Simulation summary

When HgBr2 (Cmc21) is measured, the band gap is 3.5 eV (end member of Hg(BrxI1-x)2). At the r²SCAN+rVV10 level, HgBr2 (C2/m) shows a theoretical least direct gap of 2.69 eV.

According to rev-vdW-DF2, Sn3Ge2As2Te5 (Cm) has a formation energy of -0.13 eV per atom.

Experiment gives NiCl2 (R-3m) a density of 3.55 g/cm³. According to r²SCAN+U+rVV10, CdCl2-type NiCl2 (R-3m) has a density of 3.60 g/cm³ and an energy above competing phases of -432 meV/atom.

At the r²SCAN level, CoGeF8 (Imm2) shows a volume of 11.5 Å³ per atom.